Calculated properties

Zr on Pm's site in Cs3Pr2PmS6 (space group C2/m) was studied in r²SCAN+rVV10 with HSE06 band edges (remark: further charges may be stable), where its unpaired electrons outside 4f shells (charge +1) equals 0.00 and its unpaired electrons outside 4f shells (charge 0) equals 1.